formula & case & theory & shortest Ar-Ru distance from the solute [Å] & Bader charge of the Ar solute [e] & Voronoi volume of the Ar solute [Å³] \\
\hline
Ar at the (10$\bar{1}$2)[1$\bar{2}$10] symmetric tilt grain boundary of hcp Ru & preferred segregation site, areal solute density 1/0.69 nm⁻² & r2SCAN & 2.51 & -0.13 & 16.5 \\